Computed values

Compound; Symmetry; Functional; Volume [Å³ per atom]
ScHf5N4; C2/m; PET-OMat-S (machine-learned potential); 14.0